- PtCoOSe (R3m), +3% uniaxial strain along [11-20]: PBE a-axis lattice constant 3.132 Å, length of lattice vector c 19.91 Å, calculated density 10.07 g/cm³, ⟨d_NN⟩ 2.072 Å, min. Co–1NN distance 2.050 Å, largest Co–ligand distance in the first coordination shell 2.254 Å
- ordered In₀.₅Al₀.₅Bi (Pmmm): PBE electronic DOS in a window of about ±0.2 eV centered on the Fermi energy 0.445 states/eV per atom, mean Fermi velocity ⟨v_F⟩ 9.698 10⁵ m/s
- Li₂ZnSnS₄ (I-42m), -0.75% uniaxial strain parallel to [100]: PBE E_strain 0.107 meV per atom, longitudinal stress in uniaxial tension (+) or compression (−) -0.214 GPa
- zirconium chloronitride, freestanding sheet, biaxial strain ε_∥ = -2.4%: HSE06@PBE ionization potential (IP) 6.96 eV